Task: estimate the PBEsol on HSE06 geometries result for an O vacancy with added H (charge +3; 2.7 Å into the amorphous Al2O3 from the interface at the Ga face (0001) of GaN; nearest its centre are H at 0.0 Å, O at 1.0 Å and Al at 2.3 Å) in a stack of Al2O3 on GaN(0001) (remark: atoms' shifts narrowly missed their lab check; one small model of the interface; the glass has partly ordered; includes a wider rearrangement of the stack; atoms move off their sites; the passivant doesn't stay bonded at the defect).
Answer: initial-state ΔBE(Al 2p) due to the defect (single atom, higher ΔBE of 2 site types 3.2 Å from defect center) 1.02 eV, defect-induced initial-state Al 2p CLS of a single atom at 3.3 Å from the centre of the defect 0.62 eV and defect-induced initial-state O 1s CLS of a single atom at 3.3 Å from the centre of the defect 2.19 eV

Q: What does PBEsol on HSE06 geometries give for an O vacancy (charge +2; 0.1 Å into the amorphous Al2O3 from the interface; nearest its centre are Al at 2.0 Å, Zn at 2.1 Å and O at 2.2 Å) in a stack of amorphous Al2O3 on an amorphous InGaZn4O7 substrate (remark: atoms' shifts narrowly missed their lab check; one small model of the interface; includes a wider rearrangement of the stack)?
A: The defect-induced initial-state Al 2p CLS of a single atom at 2.0 Å from the centre of the defect is 0.85 eV, the defect-induced initial-state Zn 2p CLS of a single atom at 2.1 Å from the centre of the defect is 1.41 eV, the defect-induced initial-state O 1s CLS of a single atom at 2.2 Å from the centre of the defect is 0.94 eV, the defect-induced initial-state Zn 2p CLS of a single atom at 2.2 Å from the centre of the defect is 0.90 eV, the defect-induced initial-state O 1s CLS of a single atom at 2.4 Å from the centre of the defect is 0.31 eV and the defect-induced initial-state O 1s CLS of a single atom at 2.5 Å from the centre of the defect is 1.44 eV.

Q: What does PBEsol on HSE06+D3(BJ) geometries give for an O dangling bond (backed by two Al) (charge +1; 0.1 Å into the amorphous Al2O3 from the interface; nearest its centre are O at 0.0 Å, S at 1.5 Å and Al at 1.9 Å) in a stack of Al2O3 (amorphous) on MoS2 (monolayer) (remark: atoms' shifts narrowly missed their lab check; one small model of the interface; includes a wider rearrangement of the stack; atoms move off their sites; the defect has rebonded away from its first site)?
A: The defect-induced initial-state Al 2p CLS of a single atom at 3.5 Å from the centre of the defect is 0.48 eV, the defect-induced initial-state O 1s CLS of a single atom at 3.5 Å from the centre of the defect is 0.02 eV, the defect-induced initial-state Mo 3d CLS of a single atom at 3.6 Å from the centre of the defect is 0.24 eV and the defect-induced initial-state O 1s CLS of a single atom at 3.6 Å from the centre of the defect is 0.31 eV.